[r2SCAN] YCoIr₂Ga₄ (R3̄m, No. 166): abs(m_spin) on Co (SOC) = 1.20 μB
[r²SCAN+U] CsPuHCl₆ (P1, No. 1): abs(m_spin) on Pu (SOC) = 3.64 μB, total spin magnetic moment with spin-orbit coupling = 3.85 μB per formula unit
[r2SCAN] NaIrF₆ (R3̄, No. 148): abs(m_spin) on Ir (SOC) = 0.79 μB
[r²SCAN+U] BiNiB₃O₇ (Aem2, No. 39): abs(m_spin) on Ni (SOC) = 1.68 μB